DFT results

[rev-vdW-DF2//r2SCAN+rVV10] amorphous InGaZnO4 surface bearing 6.9 OH groups per nm², reaction O-H* + Ta(NtBu)(NEt2)3 → O-Ta(NtBu)(NEt2)2* + HNEt2 (first ligand exchange), surface cell area 1.16 nm² (remark: r2SCAN+rVV10 missed its lab check on barriers; crowded by its periodic images; one patch of a glass that a learned potential made): activation barrier (from the adsorbed state) = 0.22 eV, transition-state energy (relative to the separated reactants) = -1.10 eV, reverse barrier (from the adsorbed products) = 0.27 eV
[RPBE] Cu self-diffusion along the Σ13 (320)[001] symmetric tilt grain boundary in fcc Cu (remark: the same calculation in r2SCAN missed its lab check): migration barrier of the Cu vacancy (along [001]) = 0.39 eV, migration barrier of the Cu self-interstitial (along [001]) = 0.44 eV
[RPBE] Co(0001) under 3% of biaxial compression: work function = 4.90 eV
[r²SCAN] amorphous In-Ga-Zn oxide (In:Ga:Zn = 3:1:1), O atom (bonded to 3 In and 1 Zn; 2.82 Å from the defect) at an O vacancy holding two H (charge 0; as two H on metals; the missing O was bonded to 3 In; nearest metals In at 2.0 Å, In at 2.2 Å, In at 2.5 Å, Zn at 2.6 Å and In at 3.6 Å) (remark: such values missed their lab check; a learned potential made the glass): quadrupole coupling C_Q of ¹⁷O = 2.41 MHz, field-gradient asymmetry η = 0.25
[r2SCAN+rVV10] freestanding (100)-oriented ZrO2 thin film 8 cation layers thick, cut from the ferroelectric orthorhombic Pca2_1 phase, polar axis along c, in-plane lattice parameters relaxed, areas refer to the as-cut cell, clean surfaces (remark: this method missed its lab check; the film left that phase as it relaxed, and what it became depends on the search): change from the bulk in the spacing between cation layers 1 and 2 (counted from the surface, mean of both faces) = -5.9 %, change from the bulk in the spacing between cation layers 2 and 3 (counted from the surface, mean of both faces) = 4.2 %, change from the bulk in the spacing between cation layers 3 and 4 (counted from the surface, mean of both faces) = -6.5 %, change from the bulk in the spacing between cation layers 4 and 5 (counted from the surface, mean of both faces) = 3.8 %
[ωB97M-V//ωB97X-D3(BJ)] gaseous Mo(CO)4(PMe3), name: tetracarbonyl(trimethylphosphine)molybdenum: Mo 4d share of the orbital emptied by vertical ionization = 70 %, O 2p share of the orbital emptied by vertical ionization = 16 %, C 2p share of the orbital emptied by vertical ionization = 11 %, root-mean-square radius of the orbital emptied by vertical ionization = 1.8 Å
[r²SCAN] Mo5Si3 (I4/mcm), Mo vacancy (remark: this method missed its lab check on diffusion in compounds): migration barrier (along c) = 2.11 eV, activation energy of diffusion, formation plus migration (along c, stoichiometric crystal at 300 °C) = 3.24 eV
[r²SCAN] AlCo (Pm-3m), C bound to the Co vacancy (remark: not checked against measurements; run without spin, though r2SCAN would give the crystal moments): log10 of the vacancies per host atom needed to trap half of the C (100 °C) = -6.6, log10 of the vacancies per host atom needed to trap half of the C (400 °C) = -4.1, log10 of the vacancies per host atom needed to trap half of the C (800 °C) = -3.0
[RPBE//rev-vdW-DF2] reaction Ru(dmbd)(CO)2* → Ru(CO)2* + dmbd* on Ru/Si-terminated CsCl-type RuSi(110), dmbd: 2,3-dimethylbutadiene (remark: this method puts whole depositions too far uphill): reaction energy (each species adsorbed separately) = 0.36 eV
[ωB97X-D3(BJ)] C6H5NH2 + SiCl(OSiH3)3 → HCl + Si(OSiH3)3(NHC6H5) transition state (gas phase), singlet path, step 1 of 2; second reactant: a molecular model of a chloride; surface modeled: silica: magnitude of the imaginary frequency = 41 cm-1, total Hirshfeld charge on the first reactant's atoms = 0.37 e
[rev-vdW-DF2//r2SCAN+rVV10] amorphous SiO2 with 4.1 OH per nm², dimethylbis(methylcyclopentadienyl)hafnium adsorbed on a full inhibitor layer of bis(dimethylamino)dimethylsilane (bound by SiMe2(NMe2)2 + H* → SiC4H12N* + C2H7N; 2.1 per nm²), 1.45 nm² cell (remark: not checked against measurements; one patch of a glass that a learned potential made; the slab has a lower form): molecular adsorption energy (negative if bound) = -0.82 eV
[r2SCAN on r2SCAN+rVV10 geometries] (Sc_Al, V_N) defect pair at the 180° domain wall parallel to (10-10) in hexagonal wurtzite AlN, zigzag-type IDB*, q = +1, defect coordinates (0.333, 0.667, 0) and (-0.333, 0.333, 0) referred to the non-polar parent structure, defect coverage of one per 185 Å² of wall, planar wall displacement (remark: not checked against measurements; the path didn't fully converge; uncorrected for its images' field, which can attract the wall): highest overall climb for the wall to pass the defect (easier direction) = 6.350 eV, highest overall climb for the wall to pass the defect (harder direction) = 6.354 eV
[RPBE ΔSCF on r2SCAN+rVV10 geometries] clean Rh(111) surface, C atom (in C2H5; bonded to 3 H and C; one of 2 alike) of reacted GaEt3 (split into C2H5Ga (on Rh) and 2 × C2H5 (on Rh)), θ = 1.01 nm⁻² (remark: not checked against measurements; other products may be lower): core-level C 1s binding-energy shift (relative to C bonded to 3 H and C in gaseous GaEt3, after adding the adsorbate-free surface's work function) = -1.03 eV
[r²SCAN] diamond cubic Si, (V_Si + C_Si) complex, lowest-energy structure on the migration pathway (remark: a rival form or path lies close; this method missed its lab check): relaxation volume (charge 0) = -28.5 Å³
[r2SCAN-D4//ωB97X-D3(BJ)] gas-phase dissociative ionization e⁻ + SiF4(NMe3) → SiF4 + NMe3⁺ + 2 e⁻ (remark: not checked against measurements): thermochemical threshold energy at 0 K = 8.00 eV
[TASK on r2SCAN+rVV10 geometries] a shorted capacitor of tetragonal (P4mm) PbZr0.5Ti0.5O3 (001) between SrO-ended SrMoO3(001) electrodes, 17 cation planes thick, ending in (Zr,Ti)O2, ordered alloy, cubic perovskite SrMoO3 strained to fit the film, abrupt single-domain model (remark: the same calculation in r2SCAN+rVV10 missed its lab check; carriers spilled into the film in r2SCAN+rVV10, so barriers and fields reflect a pinned band edge, not the interface; includes any change in the interface's bonding): change in the electron barrier on polarization switching (pointing away from the electrode minus toward it) = 2.17 eV
[PBEsol + transition-state theory with r2SCAN vibrations] TaSi2 (P6222), stoichiometric compound (remark: the same calculation in r2SCAN missed its lab check on diffusion in compounds; a lower path may exist): Arrhenius activation energy at 300 °C of the net-transport (not tracer) diffusivity of whole formula units (in the basal plane) = 6.21 eV, log10 of the net-transport (not tracer) diffusivity of whole formula units in cm²/s at 100 °C (in the basal plane) = -83.7, log10 of the net-transport (not tracer) diffusivity of whole formula units in cm²/s at 300 °C (in the basal plane) = -54.4, log10 of the net-transport (not tracer) diffusivity of whole formula units in cm²/s at 400 °C (in the basal plane) = -46.3
[r²SCAN] WSi2 (I4/mmm), Hf substituting for W at the (110) stacking fault, fault vector 1/4[1-11]: Bader charge of Hf (on the site nearest the fault plane) = 1.21 e, distance from Hf to its nearest atom (on the site nearest the fault plane) = 2.606 Å, Bader charge of Hf (far from the fault) = 1.18 e, distance from Hf to its nearest atom (far from the fault) = 2.613 Å, relaxation volume (far from the fault) = 6.4 Å³
[r2SCAN+rVV10] one Cu adatom on the Ru(0001) surface biaxially compressed by 1.5% (remark: not checked against measurements; the program warned about an electronic state): hopping diffusion barrier in the easiest direction = 0.114 eV
[binary-encounter-Bethe (BEB) theory on Hartree-Fock orbitals with an ωB97M-V threshold] gaseous Te(tBu)2, name: bis(tert-butyl)tellurium (remark: not checked against measurements): peak total electron-impact ionization cross section = 26.7 Å², electron energy at the peak of the ionization cross section = 69 eV
[r²SCAN] ScNi2Si2 (I4/mmm) (remark: not checked against measurements): ballistic conductance per area (across the (001) plane) = 0.980 ×10¹⁵ S/m², ballistic conductance per area (across the (100) plane) = 0.729 ×10¹⁵ S/m², ballistic conductance per area (across the (110) plane) = 0.688 ×10¹⁵ S/m², ballistic conductance per area (across the (101) plane) = 0.777 ×10¹⁵ S/m², ballistic conductance per area (across the (111) plane) = 0.718 ×10¹⁵ S/m², ballistic conductance per area (mean over all planes) = 0.821 ×10¹⁵ S/m²
[r2SCAN+rVV10] Al(110) + 8.9 I/nm² (adsorbed on the bare surface), surface unit cell of 0.90 nm² (remark: a rebuilt layer, which a real surface needn't reach): number of broken back bonds in the cell = 7
[r²SCAN] excess hydrogen atom in a-Ti35Si22N43, mean across simulation boxes, uncorrected for zero-point motion (remark: not checked against measurements; a learned potential made the glass): solution energy at the most stable site (per atom, from H2 gas) = -0.38 eV
[transition-state theory on RPBE//r2SCAN+rVV10] adsorbate-free Si(001)-(2×1), reaction PH3(g) → PH2* + H* (dissociative adsorption) at the two atoms of one dimer (bare Ge and bare Ge), surface cell area 2.36 nm² (remark: r2SCAN+rVV10 missed its lab check on barriers; the adsorbed state is at another site): log10 of the rate constant of crossing the barrier in s⁻¹ (from the adsorbed state, 400 °C) = 4.8, log10 of the rate constant of crossing the barrier in s⁻¹ (from the adsorbed state, 600 °C) = 6.6, log10 of the rate constant of crossing the barrier in s⁻¹ (from the adsorbed state, 800 °C) = 7.7, log10 of the rate constant of crossing the barrier in s⁻¹ (from the adsorbed state, 1000 °C) = 8.5